At the r²SCAN level, CaBe(CO3)2 in P-42_1m, no. 113 shows a magnetic moment per atom of 0.0 μB/atom.

According to r²SCAN, Co2Ni3In in P21/m has an E_form of 0.0 eV per atom.